DFT results

| crystal | system | method | remark | core-level Mo 3d5/2 binding energy (from the Fermi level, calibrated to one measured line) [eV] | core-level Mo 3d5/2 binding-energy shift (relative to the substrate's own line) [eV] | initial-state part of the Mo 3d5/2 shift (relative to the substrate's own line) [eV] | final-state (screening) part of the Mo 3d5/2 shift (relative to the substrate's own line) [eV] |
|---|---|---|---|---|---|---|---|
| clean Mo(110) surface | surface Mo atom (bonded to 10 Mo, and to 2 Cl of the adsorbate; 0.1 Å above the adsorbate-free surface's top heavy atom) beside reacted WCl6 (split into Cl2W (on Mo) and 4 × Cl (on Mo)), coverage 0.89 per nm² | r²SCAN ΔSCF on r²SCAN+rVV10 geometries | its lab check passed, but had no case like this; other products may be lower | 227.85 | -0.04 | 0.15 | -0.19 |